Calculated properties

r2SCAN predicts that an In atom (bonded to 5 O; 2.76 Å from the defect) at interstitial H (charge +1; as a hydroxyl; nearest metals In at 2.6 Å, In at 2.6 Å, Zn at 2.8 Å, In at 2.8 Å and Zn at 3.0 Å) in reduced-density amorphous InGaZnO4 (ρ = 4.75 g cm⁻³) (remark: such values missed their lab check, which had only other elements; a learned potential made the glass) has a quadrupole coupling C_Q of ¹¹⁵In of -143 MHz and a field-gradient asymmetry η of 0.83.